According to DFT (PBEsol), Ta incorporated on the Mo sublattice (next to 6 Mo and 2 W) in ordered W0.25Mo0.75 in Immm (3.7% Ta) has a unit cell dimension a of 3.140 angstrom, a cell length b of 4.444 angstrom, a unit cell dimension c of 8.886 angstrom, a doped-site bond distance d_avg, averaged over the 8 nearest neighbours of 2.740 angstrom and a relative change in mean atomic volume of 0.368 %. According to SevenNet-0+D3(BJ) (machine-learned potential), neutral interstitial Se in Hf3S5Se in P3m1 (36-atom cell, from the pure elements) (remark: doubtful: the cell, or its vacuum, may be too small for this result) has an energy of formation of 1.67 eV. According to vdW-DF-cx, a sheet of MgIn2Se4 in R-3m (1 layer) has an E_vac − E_CBM of 4.45 eV. According to DFT (PBE), the (010) surface of FeNiB2 in Amm2 (8.8 Å film) has a surface energy σ of 2.86 J/m^2. According to DFT (r2SCAN), the (100) facet of AgCuIn4 in I422 (6.9 Å film) has a work function of 4.15 eV. According to DFT (r2SCAN), the (110) surface of SnSSe in I41md (5.3 Å film) (remark: doubtful: it includes the strain energy of another functional's geometry) has a surface energy σ of 0.32 J/m^2. According to MACE-MPA-0 (machine-learned potential), Al incorporated on the Si sublattice in zinc-blende Si0.5Ge0.5 (1 in 16) has an energy of substitution of 0.13 eV. According to DFT (r2SCAN), P substituting for O in IrO2 in Pa-3 (6.25% P) has a density of electronic states g(E) within roughly 0.4 eV on either side of the Fermi level of 0.587 states/eV per atom. According to DFT (PBEsol), Sb incorporated on the Sn sublattice in Heusler Ni2MnSn (12.5% Sb) has a unit cell dimension a of 5.963 angstrom, a doped-site bond distance d_avg, averaged over the 8 nearest neighbours of 2.557 angstrom and a relative change in mean atomic volume of 0.067 %. At the MACE-MPA-0+D3(BJ) (machine-learned potential) level, AuSbO4 in C2/c shows a G_Hill of 19.02 GPa, a Hill-averaged Young's modulus of 48.54 GPa, a largest normal-mode wavenumber at the simulation cell's Brillouin-zone center of 620.5 cm^-1, a ν_H of 0.276, an aggregate compressional wave velocity V_P of 3.134 km/s and a polycrystalline transverse sound velocity of 1.743 km/s. According to DFT (PBEsol), a 2D slab of ordered AlSe0.5S0.5 (remark: doubtful) has a VBM depth below vacuum of 6.03 eV. According to DFT (PBEsol), Mn incorporated on the Cu sublattice in RbCuO in I4/mmm (1 in 12) has an energy of substitution of 0.25 eV. According to DFT (PBEsol), the (100) facet of TiRuO4 in Cmmm (12.9 Å film) has a density of electronic states g(E) within roughly 0.2 eV on either side of the Fermi level of 0.676 states/eV per atom. At the DFT (LDA) level, the (11-20) facet of Ga2AlPAs2 in P3m1 (4.0 Å film) shows a VBM depth below vacuum of 5.56 eV. According to vdW-DF-cx, the (110) facet of L10 NiPt in P4/mmm (13.3 Å film) has a surface energy σ of 2.80 J/m^2. According to DFT (PBE), GaB3Sb4 in Pmm2 has a unit cell dimension a of 3.867 angstrom, a cell length b of 7.818 angstrom, a unit cell dimension c of 5.527 angstrom, a volumetric mass density of 5.854 g/cm³, a mean distance to the closest neighbouring atom of 2.344 angstrom and an average bond length from Ga to its 4 closest atoms of 2.581 angstrom.